Task: estimate the HSE06 result for the F_i–As_Si pair in alpha-quartz silicon dioxide (charge -1, spin 1/2, about C1 symmetry, nucleus: O with 1 Si at 1.60 Å and 1 As at 1.84 Å, 1.84 Å from the atom with the most spin) (remark: this charge is never the stable one).
Answer: oxygen-17 hyperfine interaction tensor eigenvalue closest to zero -87.4 MHz, ¹⁷O HFC principal value Aii (second largest in magnitude) -88.1 MHz, largest-magnitude principal value of the ¹⁷O hyperfine tensor -153 MHz and A_iso^core(¹⁷O) 16.3 MHz

Task: estimate the HSE06 result for Si on Hf's site in monoclinic HfO2 [P21/c] (charge -1, spin 1/2, about C1 symmetry, nucleus: O with 1 Si at 1.70 Å and 2 Hf at 2.13 Å, 1.7 Å from the atom with the most spin).
Answer: oxygen-17 hyperfine interaction tensor eigenvalue closest to zero -23.0 MHz, ¹⁷O HFC principal value Aii (second largest in magnitude) -23.6 MHz, largest-magnitude principal value of the ¹⁷O hyperfine tensor -46.9 MHz and A_iso^core(¹⁷O) 5.66 MHz

Q: What does HSE06 give for the Va_Zn–N_O pair in IGZO [P2/m, No. 10] (Ga and Zn ordered in rows, charge -2, spin 1/2, on the O site with 2 Ga and 2 Zn at a mean 2.03 Å, about Cs symmetry, nucleus: O with 2 Ga at 1.82 Å and 1 Zn at 2.15 Å, 3.09 Å from the atom with the most spin)?
A: The oxygen-17 hyperfine interaction tensor eigenvalue closest to zero is -1.77 MHz, the ¹⁷O HFC principal value Aii (second largest in magnitude) is -1.82 MHz, the largest-magnitude principal value of the ¹⁷O hyperfine tensor is -6.26 MHz and the A_iso^core(¹⁷O) is 0.94 MHz.

Q: What does HSE06 give for the N_i defect in β-gallia (charge +2, spin 1/2, about C1 symmetry, nucleus: O with 1 N at 1.35 Å and 2 Ga at 2.00 to 2.21 Å, 1.35 Å from the atom with the most spin)?
A: The oxygen-17 hyperfine interaction tensor eigenvalue closest to zero is 3.67 MHz, the ¹⁷O HFC principal value Aii (second largest in magnitude) is 7.33 MHz, the largest-magnitude principal value of the ¹⁷O hyperfine tensor is -73.1 MHz and the A_iso^core(¹⁷O) is 19.6 MHz.

Q: What does HSE06 give for C on O's site in hexagonal La2O3 [P-3m1] (charge -1, spin 1/2, on the O site with 6 La at a mean 2.73 Å, about D3d symmetry, nucleus: O with 4 La at 2.35 to 2.43 Å, 5.07 Å from the atom with the most spin, mean of 6 alike)?
A: The oxygen-17 hyperfine interaction tensor eigenvalue closest to zero is -2.13 MHz, the ¹⁷O HFC principal value Aii (second largest in magnitude) is -2.15 MHz, the largest-magnitude principal value of the ¹⁷O hyperfine tensor is -4.84 MHz and the A_iso^core(¹⁷O) is 0.65 MHz.

Q: What does HSE06 give for the Ga_Al defect in α-aluminium oxide (charge +1, spin 1/2, about C1 symmetry, nucleus: O with 4 Al at 1.89 to 2.08 Å, 2.4 Å from the atom with the most spin)?
A: The oxygen-17 hyperfine interaction tensor eigenvalue closest to zero is 14.4 MHz, the ¹⁷O HFC principal value Aii (second largest in magnitude) is 14.5 MHz, the largest-magnitude principal value of the ¹⁷O hyperfine tensor is -134 MHz and the A_iso^core(¹⁷O) is 41.6 MHz.

Q: What does HSE06 give for the H_i–Va_Hf pair in hafnium orthosilicate [I41/amd, No. 141] (charge 0, spin 1/2, about C1 symmetry, nucleus: O with 1 Si at 1.70 Å and 1 Hf at 2.40 Å, with the most spin) (remark: this charge is never the stable one)?
A: The oxygen-17 hyperfine interaction tensor eigenvalue closest to zero is 89.0 MHz, the ¹⁷O HFC principal value Aii (second largest in magnitude) is 92.2 MHz, the largest-magnitude principal value of the ¹⁷O hyperfine tensor is -303 MHz and the A_iso^core(¹⁷O) is 110 MHz.

Task: estimate the HSE06 result for Ti on Hf's site in HfZrO4 [Pc] (polar orthorhombic phase, Hf and Zr in alternate (001) planes, charge +2, spin 1, about C1 symmetry, nucleus: O with 1 Ti at 2.08 Å, 1 Hf at 2.14 Å, 1 O at 2.24 Å and 1 Zr at 2.34 Å, 2.59 Å from the atom with the most spin) (remark: a lower, rearranged state exists).
Answer: oxygen-17 hyperfine interaction tensor eigenvalue closest to zero -0.36 MHz, ¹⁷O HFC principal value Aii (second largest in magnitude) 9.52 MHz, largest-magnitude principal value of the ¹⁷O hyperfine tensor -112 MHz and A_iso^core(¹⁷O) 37.6 MHz

Q: What does HSE06 give for the H_i–Va_O pair in α-quartz germanium oxide (charge 0, spin 1/2, about C1 symmetry, nucleus: O with 2 Ge at 1.73 to 1.78 Å, 3.97 Å from the atom with the most spin) (remark: this charge is never the stable one)?
A: The oxygen-17 hyperfine interaction tensor eigenvalue closest to zero is -51.8 MHz, the ¹⁷O HFC principal value Aii (second largest in magnitude) is -52.6 MHz, the largest-magnitude principal value of the ¹⁷O hyperfine tensor is -83.6 MHz and the A_iso^core(¹⁷O) is 7.47 MHz.

Task: estimate the HSE06 result for the Fe_Si defect in sinoite (disilicon dinitride oxide) (charge 0, spin 2, about C1 symmetry, nucleus: O with 1 Si at 1.62 Å and 1 Fe at 1.77 Å, 1.77 Å from the atom with the most spin).
Answer: oxygen-17 hyperfine interaction tensor eigenvalue closest to zero -5.41 MHz, ¹⁷O HFC principal value Aii (second largest in magnitude) -12.9 MHz, largest-magnitude principal value of the ¹⁷O hyperfine tensor -18.4 MHz and A_iso^core(¹⁷O) 4.46 MHz

Q: What does HSE06 give for the Fe_Sn defect in rutile stannic oxide (charge -1, spin 5/2, about D2h symmetry, nucleus: O with 2 Sn at 2.04 Å and 1 Fe at 2.05 Å, 2.05 Å from the atom with the most spin, mean of 2 alike)?
A: The oxygen-17 hyperfine interaction tensor eigenvalue closest to zero is -11.0 MHz, the ¹⁷O HFC principal value Aii (second largest in magnitude) is -12.6 MHz, the largest-magnitude principal value of the ¹⁷O hyperfine tensor is -18.1 MHz and the A_iso^core(¹⁷O) is 2.02 MHz.

Task: estimate the HSE06 result for the Va_C–O_C pair in cubic diamond (carbon) (charge -1, spin 3/2, about Cs symmetry, nucleus: O with 2 C at 1.42 Å, part of the defect, 2.05 Å from the atom with the most spin) (remark: the ground state is unsure).
Answer: oxygen-17 hyperfine interaction tensor eigenvalue closest to zero -46.1 MHz, ¹⁷O HFC principal value Aii (second largest in magnitude) -47.0 MHz, largest-magnitude principal value of the ¹⁷O hyperfine tensor -66.4 MHz and A_iso^core(¹⁷O) 4.99 MHz

Q: What does HSE06 give for the Ge_Zr defect in monoclinic zirconium oxide [P21/c, No. 14] (charge +1, spin 1/2, about C1 symmetry, nucleus: O with 3 Zr at 2.14 to 2.21 Å, with the most spin)?
A: The oxygen-17 hyperfine interaction tensor eigenvalue closest to zero is 68.3 MHz, the ¹⁷O HFC principal value Aii (second largest in magnitude) is 68.8 MHz, the largest-magnitude principal value of the ¹⁷O hyperfine tensor is -286 MHz and the A_iso^core(¹⁷O) is 101 MHz.

Task: estimate the HSE06 result for the Fe_Ti defect in rutile titania (charge +2, spin 2, about Cs symmetry, nucleus: O with 3 Ti at 1.91 to 2.01 Å, 4.09 Å from the atom with the most spin, mean of 2 alike).
Answer: oxygen-17 hyperfine interaction tensor eigenvalue closest to zero 0.02 MHz, ¹⁷O HFC principal value Aii (second largest in magnitude) -0.05 MHz, largest-magnitude principal value of the ¹⁷O hyperfine tensor -2.98 MHz and A_iso^core(¹⁷O) 0.71 MHz

Q: What does HSE06 give for the Au_Zn defect in zincite (zinc(II) oxide) (charge 0, spin 1/2, about Cs symmetry, nucleus: O with 4 Zn at 1.97 to 2.00 Å, 5.31 Å from the atom with the most spin) (remark: rough, as it's sensitive to the k-mesh)?
A: The oxygen-17 hyperfine interaction tensor eigenvalue closest to zero is -1.99 MHz, the ¹⁷O HFC principal value Aii (second largest in magnitude) is -1.99 MHz, the largest-magnitude principal value of the ¹⁷O hyperfine tensor is -6.07 MHz and the A_iso^core(¹⁷O) is 1.05 MHz.